Calculated properties

1. MoC (molybdenum carbide) in P-6m2, No. 187, (10-10)-oriented surface, WC-type structure, 17.7 Å thick slab, stepped surface, 5.64 × 5.82 Å cell, one of the two faces, C atom 0.05 Å below the topmost atom: r2SCAN Bader charge -0.99 e, shortest C-C distance 1.505 Å